PBEsol run on K₂PdF₄ (P4/mmm) finished: ΔHf = -2.17 eV/atom
PBEsol run on KLaTi₂O₆ (Amm2) (remark: doubtful: it includes the strain energy of another functional's geometry) finished: ΔHf = -3.16 eV/atom
LDA run on LiPt₇ (Fm3̄m) finished: ΔHf = -0.26 eV/atom
MACE-MPA-0+D3(BJ) (machine-learned potential) run on Ge₃HfO₈ (C2/m) finished: ΔHf = -2.30 eV/atom